{"compound": "rhombohedral Hf4NbC5", "space_group": "#166", "system": "neutral carbon vacancy defect (Vac_C)", "method": "r2SCAN meta-GGA", "vacancy-induced Δμ_tot [μ_B]": 0.00}
{"compound": "2H-BaCoO3", "system": "neutral oxygen vacancy defect (Vac_O)", "method": "r2SCAN meta-GGA", "vacancy-induced Δμ_tot [μ_B]": 0.00}
{"compound": "B2 TiOs", "system": "neutral osmium vacancy defect (Vac_Os)", "method": "r2SCAN meta-GGA", "vacancy-induced Δμ_tot [μ_B]": 0.00}
{"compound": "monoclinic Ba3LaS4", "space_group": "#13", "system": "neutral sulfur vacancy defect (Vac_S)", "method": "r²SCAN+rVV10", "vacancy-induced Δμ_tot [μ_B]": 0.00}
{"compound": "monoclinic Ag2CdSiTe2Se2", "space_group": "#5", "system": "neutral selenium vacancy defect (Vac_Se)", "method": "r2SCAN meta-GGA", "vacancy-induced Δμ_tot [μ_B]": 0.00}
{"compound": "triclinic K2Cd(SeO4)2·2H2O", "space_group": "#2", "system": "neutral potassium vacancy defect (Vac_K)", "method": "r2SCAN meta-GGA", "vacancy-induced Δμ_tot [μ_B]": 0.94}
{"compound": "trigonal KPt2Se3", "space_group": "#164", "system": "neutral selenium vacancy defect (Vac_Se)", "method": "r²SCAN+rVV10", "vacancy-induced Δμ_tot [μ_B]": 0.00}
{"compound": "tetragonal Ag2CuSbTe4", "space_group": "#121", "system": "neutral tellurium vacancy defect (Vac_Te)", "method": "r2SCAN meta-GGA", "vacancy-induced Δμ_tot [μ_B]": 0.00}